* SnAl4O7 in Pmn2_1: DFT-r2SCAN average self-force constant of Al 456 N/m, average self-force constant of Sn 146 N/m, average self-force constant of O 292 N/m
* BiNi2BP2O10 in P21/m: r2SCAN+U average self-force constant of Bi 215 N/m, average self-force constant of Ni 167 N/m, average self-force constant of B 473 N/m, average self-force constant of P 1008 N/m, average self-force constant of O 351 N/m
* YGe3 in Cmcm: DFT-r2SCAN average self-force constant of Y 127 N/m, average self-force constant of Ge 99 N/m
* Sr2Ge in Fm-3m: DFT-r2SCAN average self-force constant of Sr 53 N/m, average self-force constant of Ge 60 N/m